Simulation summary

WC predicts that Ga4 Mn1 Ni1 (space group No. 123) (constrained to the MnNiSi4 lattice) has a net magnetic moment of 0.3 μB/atom.

PBEsol predicts that Na2 Se4 Sn1 Zn1 (space group No. 42) has a hole mass (harmonic mean over directions) of 0.660 m_e and an energy relative to the I-42m order with 100% unlike pairs of 18.66 meV/atom.